DFT results

crystal	case	theory	remark	desorption energy of the product molecule [eV]
SiO2(101) (α-cristobalite) with a surface hydroxyl density of 4.9 nm⁻² in the form of single silanols	etch step (*O)2(*S)SiF + HF(g) + HF(g) → (*O)(*S)SiF2 + *OH + HF(g) (HF breaking the Si-O back bond, with a second HF as the proton's relay; S in place of one of the site's O neighbours), A = 1.63 nm² per surface cell	ωB97M-V//r²SCAN+rVV10 with a CCSD(T) cluster correction	not checked against measurements; a better way to the gas may need less	0.55